Simulation summary

crystal, space group, case, method, remark, result
(2×1)-reconstructed Si(100) surface with each dimer atom capped by a single H, -, "band of the symmetric Si-Cl stretch of Cl bonded to Si (mixed with the Si-Si stretch of Si bonded to three Cl and Si; motion of the slab's own bonds; one mode per cell) at the reacting site after the step Si-H* + SiCl4 → Si-SiCl3* + HCl, cell area 1.2 nm²", r2SCAN+rVV10, "the product may have lower forms; less sure, as it couples to atoms that were held", harmonic frequency 393 1/cm; ν̃_harm with H replaced by ²H 393 1/cm
pristine Rh(111), -, "band of the scissor of CH2 bonded to C and Rh (mixed with the antisymmetric deformation of CH3 bonded to C; one mode per cell) at the reacting site after the step ZnEt2 → ZnEt* + Et*, cell area 1.0 nm²", r2SCAN+rVV10, such values missed their lab check in r2SCAN+rVV10; the product may have lower forms, harmonic frequency 1421 1/cm; ν̃_harm with H replaced by ²H 1043 1/cm
bare β-Si3N4(0001), -, "band of the rock of CH3 bonded to two Si (mixed with the umbrella of CH3 bonded to two Si; one mode per cell) at the reacting site after the step SiMe3(NMe2) → SiMe3* + NMe2*, 1.5 nm² cell", rev-vdW-DF2, such values missed their lab check in r2SCAN+rVV10; the product may have lower forms, harmonic frequency 1119 1/cm
Ir(111) with a (2×2) O adlayer at quarter-monolayer coverage in fcc hollows, -, "band of the rock of CH2 bonded to C and Ir (mixed with the skeletal bend at C bonded to three C and Pt; one mode per cell) at the reacting site after the step Pt(MeCp)Me3 → C9H15Pt* + H* (Pt(MeCp)Me3 dissociates at a C-H bond of the ring's methyl), cell area 1.0 nm²", rev-vdW-DF2, "such values missed their lab check in r2SCAN+rVV10; the product may have lower forms; less sure, as it couples to atoms that were held", harmonic frequency 335 1/cm
monoclinic hafnium(IV) oxide, P2₁/c, "Nb–H complex (Nb_Hf–Hᵢ), charge -1, C1 symmetry, local vibrational mode: the highest of 3, mainly a stretch of Nb-H", HSE06 at r2SCAN's lattice, -, harmonic vibrational frequency 1786 1/cm
(101) surface of α-cristobalite SiO₂ with 4.9 Q³ silanols/nm², -, "band of the Si-O stretch of OH bonded to Hf and Si (one mode per cell) at the reacting site after the step Hf-O-H* + SiMe3(NMe2) → Hf-O-SiMe3* + HNMe2 (earlier: HfCl4 binds at O-H and loses Cl as HCl, then H2O replaces the grafted group's Cl with OH, releasing HCl (three times)), cell area 1.6 nm²", PBEsol, such values missed their lab check in r2SCAN+rVV10; another conformer than in r2SCAN+rVV10; the product may have lower forms, harmonic frequency 832 1/cm
AlAs (aluminium arsenide), -, "O–vacancy complex (O_As–Va_Al), charge 0, C3v symmetry, local vibrational mode: the 2nd highest of 5", PBEsol at r2SCAN's lattice, the ground state's spin is unsure; may lie within the host's longitudinal optical band, harmonic frequency calculated in the 64-atom host supercell with one k-point 409 1/cm
(001) facet of monoclinic ZrO₂ hydroxylated to 7.5 bridging OH sites per nm², -, "band of the O-H stretch of OH bonded to two Zr (4 modes per cell) at the reacting site before the step O-H* + HfCl4 → O-HfCl3* + HCl, cell area 1.1 nm²", r2SCAN+rVV10, such values missed their lab check in r2SCAN+rVV10, harmonic band position averaged over modes with intensities as weights 3812 1/cm; anharmonicity-corrected wavenumber (Morse model) 3626 1/cm; ν̃_harm with H replaced by ²H 2774 1/cm
pristine Ge(100) in the p(2×2) asymmetric-dimer structure, -, "band of the Hf-N stretch of N bonded to two C and Hf (mixed with the rock of CH3 bonded to N; symmetric N-C stretch of CH3 bonded to N; one mode per cell) at the reacting site after the step Hf(NMe2)4 → Hf(NMe2)3* + NMe2*, cell area 1.3 nm²", r2SCAN+rVV10, the product may have lower forms, harmonic frequency 552 1/cm; ν̃_harm with H replaced by ²H 490 1/cm
pristine Ru(0001), -, "band of the Ru-C stretch of C bonded to Ni, O and Ru (mixed with the motion of the slab's own bonds; skeletal bend at Ni bonded to three C and three Ru; 2 modes per cell) at the reacting site after the step Ni(CO)4 → Ni(CO)3* + CO*, cell area 1.0 nm²", PBEsol, such values missed their lab check in r2SCAN+rVV10; the product may have lower forms, harmonic band position averaged over modes with intensities as weights 445 1/cm
"zinc-blende ZnS(110) slab bearing two intact H₂S, one SH and one H for every three surface Zn atoms", -, "band of the S-H stretch of hydrogen-bonded SH2 bonded to Zn (the higher in wavenumber of 2 such; one mode per cell) at the reacting site before the step S-H* + MoO2Cl2 → S-MoO2Cl* + HCl, cell area 1.2 nm²", PBEsol, -, harmonic frequency 2057 1/cm
pristine Mo(110), -, "band of the bend of CH bonded to two C and two Mo (mixed with the skeletal bend at CH bonded to two C and two Mo; bend of CH bonded to two C and Mo; the 5th highest in wavenumber of 5 such; one mode per cell) at the reacting site after the step C5H5* → C5H4* + H* (earlier: Cp is adsorbed alone), cell area 1.1 nm²", r2SCAN+rVV10, such values missed their lab check in r2SCAN+rVV10; the product may have lower forms, harmonic frequency 830 1/cm
4H-carborundum, P6₃mc, "Al–O complex (Al_Si–Oᵢ), 4H polytype, charge +1, Cs symmetry, local vibrational mode: the 3rd highest of 4, mainly a stretch of Si-O, in a phonon gap", RPBE at r2SCAN's lattice, "its lab check passed, but had no case like this", harmonic vibrational frequency 676 1/cm
GaN (gallium mononitride), -, "N-on-Ga antisite defect, charge +3, Cs symmetry, local vibrational mode: the 2nd highest of 6", HSE06 at r2SCAN's lattice, -, harmonic vibrational frequency 973 1/cm
bixbyite yttrium sesquioxide, -, "Al–O complex (Al_Y–Oᵢ), charge -2, C1 symmetry, local vibrational mode: the 3rd highest of 5, mainly a stretch of O-Al", HSE06 at r2SCAN's lattice, "its lab check passed, but had no case like this", harmonic vibrational frequency 702 1/cm
2H-moly disulfide, -, "vacancy–H complex (Va_S–Hᵢ), 2H polytype, at the measured lattice, charge +1, C3v symmetry, local vibrational mode: the highest of 2", r2SCAN, -, harmonic vibrational frequency 1056 1/cm; harmonic vibrational frequency of the deuterated defect (H → D) 750 1/cm
amorphous InGaZnO₄ surface with 6.9 OH groups per nm², -, "band of the Si-H stretch of SiH2 bonded to two O (the higher in wavenumber of 2 such; one mode per cell) at the reacting site after the step O-H* + O-SiH3* → (O)2SiH2* + H2 (earlier: SiH3(NiPr2) binds at O-H and loses NiPr2 as HNiPr2), cell area 1.2 nm²", PBEsol, "such values missed their lab check in r2SCAN+rVV10; one small patch, and a learned potential made the glass; the product may have lower forms", harmonic frequency 2141 1/cm
CuAu-type In₀.₅Ga₀.₅As, -, "Be substitutional on Ga, In and Ga in alternate (001) planes (the real alloy is mostly random), charge -1, D2d symmetry, local vibrational mode: the 2nd highest of 2", RPBE at r2SCAN's lattice, -, harmonic frequency calculated in the 64-atom host supercell with one k-point 445 1/cm
"hydroxylated α-Al2O3(0001), with 15.3 bridging OH per nm²", -, "band of the O-H stretch of weakly hydrogen-bonded OH bonded to two Al (2 modes per cell) at the reacting site before the step O-H* + (O)2MoF4* → (O)3MoF3* + HF (earlier: MoF6 binds at O-H and loses F as HF, then the grafted group loses F as HF to another O-H), 1.4 nm² cell", rev-vdW-DF2, such values missed their lab check in r2SCAN+rVV10, harmonic band position averaged over modes with intensities as weights 3665 1/cm
ZnSe (zinc monoselenide), -, "Al–vacancy complex (Al_Zn–Va_Zn), charge -1, Cs symmetry, local vibrational mode: the highest of 3, mainly a stretch of Se-Al", RPBE at r2SCAN's lattice, -, harmonic frequency calculated in the 64-atom host supercell with one k-point 380 1/cm
hydroxylated (0001) face of La₂O₃ in the hexagonal phase with an areal density of 10.0 OH per nm², -, "band of the bend of OH bonded to three La (the highest in wavenumber of 4 such; one mode per cell) at the reacting site after the step O-H* + O-HfCl3* → (O)2HfCl2* + HCl (earlier: HfCl4 binds at O-H and loses Cl as HCl), cell area 1.2 nm²", PBEsol, such values missed their lab check in r2SCAN+rVV10; one of several forms of this termination; the product may have lower forms, harmonic frequency 942 1/cm